Computed values

Calculations on the band of the Si-O stretch of O bonded to Hf and Si (mixed with the Hf-O stretch of O bonded to Hf and Si; one mode per cell) at the reacting site before the step O-H* + O-HfI3* → (O)2HfI2* + HI (earlier: HfI4 binds at O-H and loses I as HI) on amorphous SiO2 with 4.1 OH per nm² (1.5 nm² cell) with r2SCAN+rVV10 (remark: not checked against measurements; one small patch, and a learned potential made the glass) yield an infrared intensity I⊥ (per cell, field perpendicular to the surface plane) of 320 km/mol.